{"compound": "initially bare anatase TiO2(001), after adsorbing 1.6 HF per nm²", "system": "1.28 nm² cell", "method": "r²SCAN+rVV10", "remark": "a rebuilt layer, which a real surface needn't reach; from a provisional projection; the starting surface has a lower form", "mean H-O ICOHP (added H bonded to 1 O) [eV]": -9.53, "mean H-O bond order ICOBI (added H bonded to 1 O)": 0.72}
{"compound": "hydroxylated α-Al2O3(1-102), with 4.1 terminal OH and 4.1 bridging OH per nm², after adsorbing 6.6 HCl per nm²", "system": "surface area of 1.22 nm² per cell", "method": "r²SCAN+rVV10", "remark": "a rebuilt layer, which a real surface needn't reach; from a provisional projection; the starting surface has a lower form", "mean H-O ICOHP (added H bonded to 1 O) [eV]": -8.88, "mean H-O bond order ICOBI (added H bonded to 1 O)": 0.73}